When La6AuAs5 in No. 12 is calculated with r²SCAN+rVV10, the formation energy is -1.63 eV/atom.

We ran DFT (r2SCAN) on KTl2InF6 in I4/m and found that its formation energy is -2.54 eV/atom.